Computed values

ordered PtSi$_{0.5}$Sn$_{0.5}$ (space group Fdd2, orthorhombic), keeping the Pt$_2$GeSn lattice by SOGGA → DOS near E$_F$ (about ±0.4 eV) 0.387 states/eV per atom
Ca3La6BC2Ga3 (space group C2/m) by PBEsol → ΔE$_f$ -0.11 eV/atom